Formula & System & Theory & Remark & Yttrium segregation energy with respect to the slab center (negative values favor segregation) [eV per Y] \\
\hline
Pca2_1 Hf₀.₅Zr₀.₅O₂ (100) slab in vacuum (6 cation layers) & polar axis c, Hf and Zr in alternate planes, 1×2 cell, bare, doped with 2 Y for Hf and 1 O vacancy per 51 Å² cell, dopants in the second cation layer at the face with the lower vacuum level before doping & r²SCAN+rVV10 & this method missed its lab check; the doped film is only metastable; the doped film is only metastable with the dopants in the middle & -0.070 \\
a free-standing (100) film of 6 cation layers cut from polar orthorhombic (Pca21) ZrO2 & polar axis c, 1×2 cell, bare, doped with 2 Y for Zr and 1 O vacancy per 51 Å² cell, dopants in the second cation layer & r²SCAN+rVV10 & this method missed its lab check; the doped film is only metastable; the doped film is only metastable with the dopants in the middle & -0.134 \\